{"compound": "MgZn4Se2Te3", "space_group": "R3m, #160", "system": "+2% uniaxial deformation along [11-20], cell otherwise fixed", "method": "r²SCAN", "directional harmonic mean hole mass ⟨1/mh*⟩⁻¹ [m0]": 0.302, "energy difference ΔE with respect to the unstrained lattice [meV/atom]": 2.675, "uniaxial normal stress (compression negative) [GPa]": 1.642}
{"compound": "orthorhombic BaSi2", "system": "biaxial ε∥ = +1.5%, (010) plane", "method": "GGA-PBEsol", "directional harmonic mean hole mass ⟨1/mh*⟩⁻¹ [m0]": 0.473, "energy difference ΔE with respect to the unstrained lattice [meV/atom]": 2.344, "half-trace of the in-plane stress tensor (compression negative) [GPa]": 0.873}
{"compound": "rubidium strontium cadmium phosphide (Rb2SrCdP2)", "space_group": "P-4m2, #115", "method": "WC", "remark": "doubtful", "directional harmonic mean hole mass ⟨1/mh*⟩⁻¹ [m0]": 1.035}
{"compound": "alpha-KrF2", "space_group": "I4/mmm", "system": "at 1 GPa", "method": "GLLB-SC", "remark": "doubtful: the differences between the cells may be largely numerical noise or rounding", "directional harmonic mean hole mass ⟨1/mh*⟩⁻¹ [m0]": 2.760}
{"compound": "NaLuTe2", "space_group": "P63/mmc", "method": "BEEF-vdW", "directional harmonic mean hole mass ⟨1/mh*⟩⁻¹ [m0]": 0.344}
{"compound": "CO2", "space_group": "P42/mnm, #136", "method": "vdW-DF", "remark": "doubtful", "directional harmonic mean hole mass ⟨1/mh*⟩⁻¹ [m0]": 3.784}
{"compound": "AgGaSe2O8", "space_group": "C2/m, #12", "system": "+3.6% uniaxial deformation along [001], cell otherwise fixed", "method": "r²SCAN", "remark": "doubtful", "directional harmonic mean hole mass ⟨1/mh*⟩⁻¹ [m0]": 4.471}
{"compound": "Au2CdGeS4", "space_group": "Pmn21", "method": "r²SCAN", "remark": "doubtful", "directional harmonic mean hole mass ⟨1/mh*⟩⁻¹ [m0]": 0.788}
{"compound": "SrTa2O6", "space_group": "P4/mmm", "method": "rVV10", "remark": "doubtful", "directional harmonic mean hole mass ⟨1/mh*⟩⁻¹ [m0]": 1.451}
{"compound": "potassium thallium oxide (KTlO)", "space_group": "C2/m, #12", "system": "+1.6% uniaxial deformation along [100], cell otherwise fixed", "method": "GLLB-SC", "directional harmonic mean hole mass ⟨1/mh*⟩⁻¹ [m0]": 1.848}
{"compound": "Cd4MgS4Te", "space_group": "Imm2, #44", "method": "GGA-PBEsol", "remark": "doubtful", "directional harmonic mean hole mass ⟨1/mh*⟩⁻¹ [m0]": 0.551}
{"compound": "Mg3PbSe2Te2", "space_group": "Fmm2, #42", "method": "r²SCAN", "directional harmonic mean hole mass ⟨1/mh*⟩⁻¹ [m0]": 0.832}
{"compound": "BaSnZrTiO6", "space_group": "P4mm, #99", "system": "-2.25% biaxial (001) strain at constant perpendicular cell length", "method": "GGA-PBEsol", "directional harmonic mean hole mass ⟨1/mh*⟩⁻¹ [m0]": 0.639, "energy difference ΔE with respect to the unstrained lattice [meV/atom]": 16.04, "half-trace of the in-plane stress tensor (compression negative) [GPa]": -8.357}
{"compound": "Sr2Sb2O7", "space_group": "C2/m, #12", "method": "GGA-PBEsol", "directional harmonic mean hole mass ⟨1/mh*⟩⁻¹ [m0]": 2.066}
{"compound": "C10H10Ru", "space_group": "Pnma, #62", "system": "strained +3% in shear between [100] and [001]", "method": "optB88-vdW", "directional harmonic mean hole mass ⟨1/mh*⟩⁻¹ [m0]": 5.369}
{"compound": "C2H2N2S", "space_group": "Pnma", "method": "r2SCAN+D3(BJ)", "remark": "doubtful", "directional harmonic mean hole mass ⟨1/mh*⟩⁻¹ [m0]": 3.524}
{"compound": "CoGa2SSe3", "space_group": "P1, #1", "method": "TASK", "remark": "not the ground state; doubtful", "directional harmonic mean hole mass ⟨1/mh*⟩⁻¹ [m0]": 1.690}
{"compound": "CrFCl2", "space_group": "Immm, #71", "method": "vdW-DF-C09", "directional harmonic mean hole mass ⟨1/mh*⟩⁻¹ [m0]": 2.698, "Hill shear modulus [GPa]": 31.73, "VRH Young's modulus [GPa]": 77.98, "highest spin magnetic moment among all atomic sites [μ_B]": 2.854, "Poisson's ratio (Hill)": 0.229}
{"compound": "B6As5Sb", "space_group": "Cm, #8", "system": "biaxial ε∥ = +1%, (001) plane", "method": "GLLB-SC", "directional harmonic mean hole mass ⟨1/mh*⟩⁻¹ [m0]": 0.233}
{"compound": "C14H14I6Sn", "space_group": "Cc, #9", "system": "at 3 GPa", "method": "r2SCAN+rVV10", "directional harmonic mean hole mass ⟨1/mh*⟩⁻¹ [m0]": 0.913}
{"compound": "MgCaSTe", "space_group": "Amm2", "method": "MS-B86bl", "directional harmonic mean hole mass ⟨1/mh*⟩⁻¹ [m0]": 0.402}
{"compound": "C4H4O2", "space_group": "P21, #4", "method": "HSE06+D3", "remark": "doubtful", "directional harmonic mean hole mass ⟨1/mh*⟩⁻¹ [m0]": 2.640}
{"compound": "cesium indium antimonide (Cs2InSb)", "space_group": "P21/m, #11", "method": "r²SCAN", "directional harmonic mean hole mass ⟨1/mh*⟩⁻¹ [m0]": 1.249}
{"compound": "nickel tungsten oxide (NiWO4)", "space_group": "P2/c, #13", "system": "biaxial ε∥ = -1%, (010) plane", "method": "GGA-PBEsol", "remark": "doubtful", "directional harmonic mean hole mass ⟨1/mh*⟩⁻¹ [m0]": 1.020}